DFT results

## CaCo2P2 (P4/nmm), (100) surface, 7.7 Å film
HSE06 hybrid DFT results
density of states within about 0.2 eV of the Fermi level: 0.488 states/eV per atom

## lutetium niobium oxide LuNbO$_4$ (C2/m, monoclinic), (001) surface plane, film thickness 13.5 Å
CHGNet 0.3.0+D3(BJ) (machine-learned potential) results
surface energy: 1.1 J/m²

## Hf2TiNbSi8 (C222), Sc substituting for Hf, 1 in 8
PET-OMAD-S (machine-learned potential) results
substitution energy: 0.4 eV

## strontium silver phosphide SrAgP (P6$_3$/mmc, hexagonal)
HSE06 hybrid DFT results
calculated widest gap near the Fermi level: 0.902 eV
calculated gap between filled and empty levels: 0.902 eV

## CuBO$_2$(110) slab (I$\bar{4}$2d, tetragonal), film thickness 6.1 Å
r2SCAN meta-GGA results
surface energy: 0.5 J/m²

## tin lead sulfide SnPbS$_2$ (Pmmm, orthorhombic), As$_\text{S}$ (next to 2 Pb and 4 Sn), 1 in every 12 substituted
DFT (PBEsol) results
substitution energy: 1.1 eV

## La-Rh-Sn compound LaRhSn$_2$ (C2/m, monoclinic), Sr$_\text{La}$ (14-fold site), 1 in every 8 substituted
HSE06 hybrid DFT results
substitution energy: 0.9 eV

## nickel gallium oxide Ni$_2$GaO$_4$ (I4$_1$/amd, tetragonal), Co$_\text{Ni}$, 1 in every 8 substituted
r²SCAN+rVV10 results
density of states within about 0.4 eV of the Fermi level: 0.356 states/eV per atom
spin polarisation near the Fermi level: 86.81 %
net spin moment of the cell: 11 μB
largest spin moment on one atom: 1.463 μB